{"compound": "B2 ScAl (2 1 1)", "method": "DFT (r2SCAN)", "work function [eV]": 3.5}
{"compound": "tetragonal YCu2Ga2 (1 1 2)", "space_group": "I4/mmm, tetragonal", "method": "DFT (r2SCAN)", "work function [eV]": 4.2}